Crystal & Space group & Method & Remark & Result \\
\hline
hexagonal intermetallic LuCuSn & #186 & HSE06 & - & lowest optical phonon at the zone centre (negative if imaginary) 89.80 cm⁻¹ \\
rhombohedral CdZn$_3$Se$_3$Te & #160 & HSE06 & - & calculated band gap 1.4 eV \\
CaTiPt2Ga & I-4m2 & r²SCAN+SOC & doubtful: it includes the strain energy of another functional's geometry & energy of formation -0.9 eV per atom \\
rhombohedral Rb$_3$Al$_2$GaBi$_3$H$_3$ & #146 & r2SCAN & - & volume 28 Å³ per atom \\
tetragonal Ru$_2$AlP (ruthenium aluminum phosphide) & #123 & rev-vdW-DF2 & without LO-TO splitting & top optical phonon 438 cm⁻¹ \\
tetragonal Sr$_2$Cu$_2$MgO$_2$Se$_2$ & #139 & r²SCAN+D3(BJ)-ATM & - & calculated band gap 1.8 eV \\
monoclinic SrCu$_3$S$_3$O & #6 & MACE-MPA-0 (machine-learned potential) & doubtful: the cell and its end members may not have kept one structure & energy of mixing from SrCu3O4 and SrCu3S4 in the Cmmm structure 32.72 meV/atom \\
orthorhombic La$_2$AlSi$_2$ (lanthanum aluminum silicide) & #71 & vdW-DF-cx & - & density of states within about 0.2 eV of the Fermi level 0.762 states/eV per atom \\